Computed values

Formula & System & Functional & Remark & Result \\
\hline
sapphire (Al$_2$O$_3$) & Au in an interstitial position, spin state with total moment 0 μB for defect charge +5 and 1 μB for defect charge +4 & hybrid DFT (HSE06) & the same atoms are lower as another defect; one charge is never the lowest (negative U); an unsure charge correction; such barriers missed their lab check, and real ones can be far lower & classical capture barrier from the configuration-coordinate curves (hole capture at charge +4) 0.29 eV; Marcus capture barrier (hole capture at charge +4) 0.28 eV \\
bare W(110) versus amorphous SiO2 with 4.1 OH per nm² & initial uptake of bis(cyclopentadienyl)dimethylhafnium after the inhibitor 3-hexyne (100 Pa; a layer with a one-molecule gap in each cell wherever it stays), precursor at 10 Pa & transition-state theory on r2SCAN+rVV10 (no better than guessing on published processes) & this method missed its lab check on sticking probabilities; first steps on ideal surfaces, not a film's selectivity; one patch of a glass that a learned potential made; the slab has a lower form; this approach missed its lab check on selectivity; uptake on W(110) is rough & log10 of the uptake rate on W(110) over that on SiO2 (150 °C) -28.2; log10 of the uptake rate on W(110) over that on SiO2 (250 °C) -24.3 \\
single Rh atom on Se-deficient freestanding monolayer 1T-HfSe$_2$, with a closest pair of Se atoms removed from the top and bottom surfaces & at its landing site & r2SCAN+rVV10 & this method missed its lab check & distance from the sheet's mid-plane 1.47 Å \\
the reaction Al(CH3O)I* → AlI* + CH3O* on Al-terminated Al3Ta(110) & - & harmonic transition-state theory on r2SCAN+rVV10//rev-vdW-DF2 & the same calculation in rev-vdW-DF2 missed its lab check on barriers; the saddle has no imaginary mode on a rigid slab & log10 of the forward rate constant in s⁻¹ (200 °C) 4.5; log10 of the forward rate constant in s⁻¹ (300 °C) 5.9; log10 of the forward rate constant in s⁻¹ (400 °C) 6.9 \\
non-crystalline In–Ga–Zn oxide with [In]:[Ga]:[Zn] = 10:1:1 & In atom (bonded to 6 O; to 5 O without the defect; 2.51 Å from the defect) at interstitial H (charge +1; as a hydroxyl; nearest metals In at 2.5 Å, In at 2.6 Å, In at 2.8 Å, In at 2.9 Å and In at 2.9 Å) & LAK on r2SCAN geometries & such values missed their lab check, which had only other elements; a learned potential made the glass; the structure isn't a minimum in HSE06; includes a lasting rearrangement of the glass & quadrupole coupling C_Q of ¹¹⁵In -164 MHz \\
ZrH$_3$⁻ formation by electron attachment to gas-phase ZrH$_3$Cl with loss of a neutral chlorine atom & - & ωB97M-V//ωB97X-D3(BJ) & not checked against measurements; a ground state's spin is unsure & thermochemical threshold energy at 0 K 4.55 eV \\
low-density amorphous InGaZnO$_4$ (5.53 g/cm³) & nearest metal to an H on metal at interstitial H (charge -1) & DFT (r2SCAN) & such values missed their lab check; a learned potential made the glass; some sites include a lasting rearrangement of the glass; most sites probably have a lower form & size of the quadrupole coupling C_Q of ⁶⁷Zn (mean over 15 sites where that is Zn) 21.1 MHz; size of the quadrupole coupling C_Q of ⁶⁷Zn (lowest of 15 sites where that is Zn) 10.8 MHz; size of the quadrupole coupling C_Q of ⁶⁷Zn (highest of 15 sites where that is Zn) 38.1 MHz; scatter (1σ) of the size of the quadrupole coupling C_Q of ⁶⁷Zn (over 15 sites where that is Zn) 8.8 MHz; size of the quadrupole coupling C_Q of ⁶⁷Zn (mean over the 8 sites where it's bonded to 3 O and 1 H) 22.8 MHz; size of the quadrupole coupling C_Q of ⁶⁷Zn (mean over the 6 sites where it's bonded to 4 O and 1 H) 20.0 MHz \\
MoO$_2$Br bound to the silicon-terminated (10$\bar{1}$1) face of hexagonal-phase MoSi$_2$ & - & RPBE//rev-vdW-DF2 & the same calculation in rev-vdW-DF2 missed its lab check on binding energies & harmonic free energy of adsorption at 10 Pa (200 °C) -1.74 eV; harmonic free energy of adsorption at 10 Pa (300 °C) -1.44 eV; harmonic free energy of adsorption at 10 Pa (400 °C) -1.13 eV \\